formula; functional; mass per unit volume [g/cc]; energy above the convex hull of competing phases [meV atom⁻¹]
anti-K2NiF4-type Br2K4O; rev-vdW-DF2; 2.56; 1